Computed values

compound	case	method	remark	smallest-magnitude principal value of the ⁷⁵As hyperfine tensor [MHz]	intermediate-magnitude principal value of the ⁷⁵As hyperfine tensor [MHz]	largest-magnitude principal value of the ⁷⁵As hyperfine tensor [MHz]
GaAs	gallium vacancy, charge -1, spin 1, about C3v symmetry, nucleus: As with 3 Ga at 2.44 to 2.46 Å, with the most spin, mean of 3 alike	hybrid DFT (HSE06)	probably depends on the cell's size; the isotropic part lacks core polarization; in a test radical the isotropic part was over 25% off the all-electron value	142	146	325